Calculated properties

trigonal HfTa₂S₅Se in P3m1
functional: rVV10
remark: without LO-TO splitting
ω_max(Γ): 344 cm-1

cubic Cd₂Ge in Fm3̄m
functional: hybrid DFT (HSE06)
remark: without LO-TO splitting
ω_max(Γ): 118 cm-1

monoclinic Co₂Fe₃ in C2/m, -2.4% biaxial strain in the (001) plane
functional: PET-OMat-S (machine-learned potential)
remark: without LO-TO splitting
ω_max(Γ): 311 cm-1

orthorhombic Sc₃GeSe₂ in Immm
functional: optB88-vdW
remark: without LO-TO splitting
ω_max(Γ): 249 cm-1

tetragonal Ba₂CuAuO₄ in P4/mmm, -2% biaxial strain in the (100) plane
functional: SevenNet-0 (machine-learned potential)
remark: without LO-TO splitting
ω_max(Γ): 578 cm-1

orthorhombic Rb₂Li₂TeSe in Imma, +2% uniaxial strain along [001], other dimensions held
functional: DFT (r2SCAN)
remark: without LO-TO splitting
ω_max(Γ): 335 cm-1

ZnCd4S2Se3 in R3m, +2% biaxial strain in the (0001) plane
functional: Stillinger-Weber (force field)
remark: without LO-TO splitting
ω_max(Γ): 390 cm-1

cubic CmPd₂ in Fd3̄m
functional: DFT (r2SCAN)
remark: not the ground state; without LO-TO splitting
ω_max(Γ): 253 cm-1